First-principles data

* MnPd7Ge2 (I4/mmm): r²SCAN density 9.93 g/cm³, energy above competing phases 14 meV/atom, cohesive energy 4.42 eV/atom, states at Fermi level 0.33 per eV per atom
* monoclinic Na3TlBr6 (P21/c): r2SCAN+rVV10 density 4.43 g/cm³, energy above competing phases 21 meV/atom, cohesive energy 2.75 eV/atom
* tetragonal RbCuF5 (P4/mmm): r²SCAN density 3.53 g/cm³, energy above competing phases 21 meV/atom, cohesive energy 3.17 eV/atom
* hexagonal AlSe (P63/mmc): r2SCAN+rVV10 density 3.52 g/cm³, energy above competing phases 7 meV/atom, cohesive energy 4.04 eV/atom
* triclinic Zn3Bi4Sb2 (P-1): r2SCAN+rVV10 density 8.54 g/cm³, cohesive energy 2.19 eV/atom, states at Fermi level 0.265 per eV per atom
* hexagonal WMoC2 (P-6m2): r²SCAN density 12.15 g/cm³, energy above competing phases 2 meV/atom, cohesive energy 7.37 eV/atom, states at Fermi level 0.17 per eV per atom
* cubic Be26SbSe27 (F-43m): r²SCAN density 4.29 g/cm³, energy above competing phases 81 meV/atom, cohesive energy 3.97 eV/atom, states at Fermi level 0.12 per eV per atom
* tetragonal Li7Ag24 (P4/mmm), spin-restricted: r²SCAN density 8.33 g/cm³, cohesive energy 2.66 eV/atom, states at Fermi level 0.265 per eV per atom
* Sc3Zr2In3 (Immm): r²SCAN density 6.09 g/cm³, energy above competing phases 21 meV/atom, cohesive energy 4.26 eV/atom, states at Fermi level 0.65 per eV per atom
* orthorhombic Mg2ZrIr3 (Cmmm): r²SCAN density 12.61 g/cm³, energy above competing phases -6 meV/atom, cohesive energy 5.77 eV/atom, states at Fermi level 0.25 per eV per atom
* LiZn14Ge16AsO48 (R3), no spin: r2SCANh density 6.17 g/cm³
* monoclinic BaZn(SeO3)2 (P21/c): r²SCAN density 4.61 g/cm³, energy above competing phases -1 meV/atom, cohesive energy 4.19 eV/atom